Mo at the Σ5 symmetric tilt grain boundary on the (210) plane with [001] tilt axis in fcc Cu, solute coverage of one atom per 0.86 nm²
functional: DFT-r2SCAN
remark: this method missed its lab check
lowest segregation energy, referenced to a substitutional site in bulk Cu (negative values favour segregation): -0.39 eV